crystal; space group; case; functional; result
Y-Pd-Rh compound Y₂PdRh; P4/mmm, #123; -; DFT (r2SCAN); ρλ figure of merit for c-axis transport 10.57 10⁻¹⁶ Ω m²
CaNiGe; P4/nmm; -; DFT (r2SCAN); ρλ figure of merit for c-axis transport 28.74 10⁻¹⁶ Ω m²
Y₃InN (yttrium indium nitride); Pm-3m, #221; +1.5% biaxial strain in the (001) plane; DFT (r2SCAN); "ρλ figure of merit for c-axis transport 24.11 10⁻¹⁶ Ω m²; strain energy E_s 6.274 meV/atom; average in-plane stress (tensile positive) 2.890 GPa"
Pt-Cu compound PtCu; P4mm, #99; -; DFT-PBEsol; ρλ figure of merit for c-axis transport 13.89 10⁻¹⁶ Ω m²
CaCuGeSi₂; I4mm, #107; -; DFT-PBEsol; ρλ figure of merit for c-axis transport 55.85 10⁻¹⁶ Ω m²
La-Zn-In compound La₄ZnIn; P4/mmm, #123; -; DFT (r2SCAN); ρλ figure of merit for c-axis transport 22.06 10⁻¹⁶ Ω m²
La-Y-Sn compound LaYSn₂; P4/mmm, #123; -; DFT (r2SCAN); ρλ figure of merit for c-axis transport 13.97 10⁻¹⁶ Ω m²
CaGe₂Ir₂; I4/mmm, #139; -; DFT-PBEsol; ρλ figure of merit for c-axis transport 10.87 10⁻¹⁶ Ω m²
W₂InSi₃ (tungsten indium silicide); P4mm, #99; -; DFT (r2SCAN); ρλ figure of merit for c-axis transport 303.3 10⁻¹⁶ Ω m²
YZrSb; P4/nmm; -; DFT (r2SCAN); ρλ figure of merit for c-axis transport 43.05 10⁻¹⁶ Ω m²
LaPt2Mg2; P4/mmm; -; DFT (r2SCAN); ρλ figure of merit for c-axis transport 18.86 10⁻¹⁶ Ω m²
Ba₂Al₃Si (barium aluminum silicide); P-6m2, #187; on the lattice of Ba2Ga3Si; DFT-PBEsol; ρλ figure of merit for c-axis transport 78.00 10⁻¹⁶ Ω m²